Computed values

## Pd4Cu3Sn2 (space group C2/m, #12), (0 0 1)-oriented surface, t_film = 15.9 Å
r2SCAN results
E_surf: 1.6 J m-2

## Hf2Ti2Se7Te, point defect Va_Se× (site 3 of 7) in a sheet, 36-atom supercell
HSE06 results
vacuum work function: 5.0 eV

## Ni7Cu2 (space group P-31m, #162), point defect Ni_Cu×, 27-atom supercell
PBEsol results
near-Fermi-level density of states (DOS, window half-width ≈ 0.4 eV): 1.470 states/eV per atom
spin polarisation in the vicinity of the Fermi level: -54.56 %
net spin magnetisation per cell: 11.57 Bohr magnetons
largest on-site spin moment: 0.583 Bohr magnetons

## IrRhZnGa (space group F-43m, #216), (1 1 0)-oriented surface, t_film = 8.5 Å
HSE06 results
remark: doubtful: it includes the strain energy of another functional's geometry
E_surf: 2.0 J m-2